Computed values

[r2SCAN] cubic BaO6SnSrZr (space group No. 216): formation energy per atom = -3.03 eV atom⁻¹